First-principles data

Calculations on AlBN₂ (P3m1) (at 4 GPa) with PBEsol yield a lattice parameter a of 2.835 Å, a c-axis length of 4.651 Å, a volumetric mass density of 3.376 g/cm^3, a mean nearest-neighbour distance of 1.634 Å, a min. N–1NN distance of 1.513 Å and a maximum distance from N to its first-shell neighbors of 1.882 Å.

Calculations on WMoC2O2 (Cm) (+1% uniaxial strain along [010]) with PBE+D3(BJ) yield a lattice parameter a of 12.44 Å, a b lattice parameter of 2.835 Å, a c-axis length of 3.722 Å, a volumetric mass density of 8.496 g/cm^3, a mean nearest-neighbour distance of 1.628 Å and a min. W–1NN distance of 2.098 Å.